DFT results

compound & symmetry & case & theory & H$_{2}$ adsorption energy ΔE$_{ads}$ in the molecular state from r2SCAN [eV] \\
\hline
ScHfTaO$_{6}$(100) slab & P4$_{2}$nm & - & DFT-r2SCAN & -0.21 \\
Ni$_{5}$Zn$_{3}$GaAs(0001) slab & R3m & - & DFT-r2SCAN & -0.52 \\
MgMnSc$_{4}$S$_{8}$(110) slab & F-43m & - & DFT-r2SCAN & -0.18 \\
RhCdSn(011) slab & Fddd & - & DFT-r2SCAN & -0.40 \\
Ir5Pd2 & R-3m & (0001) surface & DFT-r2SCAN & -0.27 \\
spinel LiTi$_{2}$O$_{4}$(100) slab & Fd-3m & - & DFT-r2SCAN & -0.13 \\
ZrSiSe(101) slab & Pnma & - & DFT-r2SCAN & -0.18 \\
Mg$_{2}$RhCuSb$_{2}$(110) slab & I-42d & - & DFT-r2SCAN & -0.07 \\